First-principles data

Q: What does DFT-PBE give for ZrTi3O8 in Cm (+1.5% shear strain between [001] and [010]) (remark: doubtful: the cells may differ in a second way, such as a distortion that only some of them made, so their differences needn't come from the stated change)?
A: The energy relative to the unstrained cell is 0.246 meV/atom.

Q: What does MACE-MPA-0 (machine-learned potential) give for boron carbide (B₁₃C₂) (+1.5% biaxial strain in the (10-10) plane)?
A: The energy relative to the unstrained cell is 3.869 meV/atom and the mean in-plane stress, positive in tension is 5.615 GPa.

Q: What does DFT-PBE give for tin lead silicide (Sn₂PbSi) in #25 (-1.5% biaxial strain in the (001) plane)?
A: The energy relative to the unstrained cell is 2.829 meV/atom and the mean in-plane stress, positive in tension is -0.912 GPa.

Q: What does DFT-r2SCAN give for A15 V₃As (+0.5% biaxial strain in the (110) plane)?
A: The energy relative to the unstrained cell is 0.822 meV/atom and the mean in-plane stress, positive in tension is 2.016 GPa.

Task: estimate the DFT-PBEsol result for In₂TeS in #69 (-1.6% uniaxial strain along [001]).
Answer: energy relative to the unstrained cell 1.009 meV/atom and uniaxial stress, positive in tension -0.308 GPa

Q: What does PET-OMat-S (machine-learned potential) give for Zr3Al3C5 in P63/mmc (-1.5% uniaxial strain along [1-100])?
A: The energy relative to the unstrained cell is 3.019 meV/atom and the uniaxial stress, positive in tension is -5.278 GPa.

Q: What does PET-OMat-S (machine-learned potential) give for strontium titanium iron oxide (Sr₂TiFeO₆) in #225 (+1.5% uniaxial strain along [110])?
A: The energy relative to the unstrained cell is 1.667 meV/atom and the uniaxial stress, positive in tension is 2.958 GPa.

Task: estimate the DFT-PBEsol result for tin tungsten oxide (SnWO₅) in #38 (+2% biaxial strain in the (010) plane, other dimensions held).
Answer: energy relative to the unstrained cell 15.53 meV/atom and mean in-plane stress, positive in tension 8.449 GPa